Simulation summary

Crystal, Method, Remark, Result
P63/m Nb3Te4(10-10) on F-43m InSb(110), r2SCAN+rVV10, this method failed a lab check: work of separation, work per unit area to separate the interface into two free surfaces 0.774 J/m²
"R-3m LaCuO2(01-12) on F-43m AlAs(100), fit 2", r2SCAN+rVV10, -, work per unit area to separate the interface into two free surfaces 0.958 J/m²; shortest interfacial contact distance 1.78 Å; interface dipole Δ -2.12 eV
orthorhombic platinum digermanide (110)/tetragonal strontium orthotitanate (001) interface, r2SCAN+rVV10, this method failed a lab check: work of separation, work per unit area to separate the interface into two free surfaces 0.845 J/m²
rhombohedral titanium(III) oxide (11-20)/cubic LuPd(100) interface, r2SCAN+rVV10, -, work per unit area to separate the interface into two free surfaces 2.50 J/m²; shortest interfacial contact distance 2.11 Å; contact potential difference V_CPD 0.147 eV
cubic indium arsenide (110)/hexagonal boron nitride (0001) interface, r2SCAN+rVV10, -, work per unit area to separate the interface into two free surfaces 0.231 J/m²; shortest interfacial contact distance 3.45 Å; interface dipole Δ 0.256 eV
orthorhombic SrCaSi(100)/orthorhombic aluminum tetraoxycarbide (110) interface, r2SCAN+rVV10, -, work per unit area to separate the interface into two free surfaces 1.73 J/m²; shortest interfacial contact distance 2.22 Å; interface dipole Δ -1.68 eV
tetragonal AlGaAs2(112) [zincblende (110)]/hexagonal molybdenum disulfide (0001) interface, r2SCAN+rVV10, -, work per unit area to separate the interface into two free surfaces 0.258 J/m²; shortest interfacial contact distance 3.43 Å; interface dipole Δ -0.115 eV
P6422 TaSi2(0001) on P-3m1 La2O3(0001), r2SCAN+rVV10, this method failed a lab check: work of separation, work per unit area to separate the interface into two free surfaces 1.62 J/m²
Cu3Au-type NbIr3(111)/cubic TaIr3(111) interface, r2SCAN+rVV10, -, work per unit area to separate the interface into two free surfaces 6.57 J/m²; shortest interfacial contact distance 2.72 Å; contact potential difference V_CPD -0.0789 eV
"cubic rubidium auride oxide (100)/cubic rubidium oxide (100) interface, coincidence cell 2", r2SCAN+rVV10, -, work per unit area to separate the interface into two free surfaces 0.604 J/m²; shortest interfacial contact distance 2.53 Å; interface dipole Δ 0.634 eV
orthorhombic perovskite barium titanate (010)/cubic titanium nickel tin (110) interface, r2SCAN+rVV10, -, work per unit area to separate the interface into two free surfaces 2.23 J/m²; shortest interfacial contact distance 1.83 Å; interface dipole Δ -1.38 eV
Mg(0001) on C-ended WC(0001) (tungsten carbide structure), r2SCAN+rVV10, -, reversible work per unit area to separate the interface into two free surfaces 4.49 J/m²; work of adhesion (limited to the metal's work of cohesion) 1.33 J/m²; contact angle θ 0 deg; interfacial separation 1.32 Å
Fm-3m KBr(100) on I213 Hg3S2Cl2(100), r2SCAN+rVV10, -, work per unit area to separate the interface into two free surfaces 0.363 J/m²; shortest interfacial contact distance 2.69 Å; interface dipole Δ -2.11 eV
fcc copper(111)/trigonal tin disulfide (0001) interface, r2SCAN+rVV10, this method failed a lab check: work of separation, work per unit area to separate the interface into two free surfaces 1.22 J/m²
tetragonal tungsten disilicide (110)/rhombohedral barium titanate (11-20) interface, r2SCAN+rVV10, this method failed a lab check: work of separation, work per unit area to separate the interface into two free surfaces 1.53 J/m²
tetragonal copper indium diselenide (101)/rhombohedral alumina(01-12) interface, r2SCAN+rVV10, -, work per unit area to separate the interface into two free surfaces 0.461 J/m²; shortest interfacial contact distance 2.17 Å; interface dipole Δ 0.361 eV